compound, space group, case, method, remark, calculated bandgap energy [eV], measured
PdGe2, "Cmce, orthorhombic", -, HISS, -, 0.00, -
VRu3, "P63/mmc, hexagonal", -, HSE06, -, 0.00, -
Mo4NiGaS8, "F-43m, cubic", -, TM, -, 0.00, -
Mg2HgSSe2, "Cmc21, orthorhombic", on the lattice of Cd2HgSSe2, PBEsol, -, 1.33, -
Cu2CdGeS2Te2, "Ama2, orthorhombic", +2.4% biaxial strain in the (100) plane, r²SCAN, -, 0.00, -
FeAlGe, "P4/nmm, tetragonal", -, WC, -, 0.00, -
Cs3LuF6, "Fm-3m, cubic", -, r²SCAN, -, 5.63, -
IrCuAl2, Cmme, -0.8% uniaxial strain along [010], HSEsol, -, 0.00, -
Mg5HgS4Se2, P3m1, -4.5% biaxial strain in the (11-20) plane, B1WC, -, 2.09, -
YSc2GaN4, "Cm, monoclinic", on the lattice of YSc2InN4, SOGGA11, -, 0.88, -
C7H5F2NO, P21, at 2 GPa, LDA, -, 3.40, -
NpIr2Si2, "P4/nmm, tetragonal", -, MS-PBEl, not the ground state, 0.00, -
β-PbO, -, -, CAM-B3LYP, -, 5.88, "band gap 2.8 eV (massicot (β), approximate value)"
Pb2CdSnTe4, R3m, -, HSE12, -, 0.68, -
Cs2NaNF6, "Fm-3m, cubic", -, GW (G0W0@PBE), -, 5.43, -
InAl3BP5, "Cm, monoclinic", -, HSE06, -, 1.72, -